DFT results

1. InGaZnO4 (amorphous, low density, 4.75 g/cm³), Zn atom (bonded to 5 O; 2.57 Å from the defect) at interstitial H (charge +1; as a hydroxyl; nearest metals In at 2.5 Å, In at 2.5 Å, Zn at 2.6 Å, In at 2.7 Å and In at 2.7 Å): r2SCAN meta-GGA (remark: not checked against measurements; a learned potential made the glass; without the cell's charged background, about 0.2 eV higher per unit of positive charge; with the core hole its sign may differ) initial-state chemical shift of the Zn 1s binding energy from its mean in the defect-free film 0.31 eV, Zn 1s binding energy shift in the initial-state approximation, relative to the same atom without the defect 0.34 eV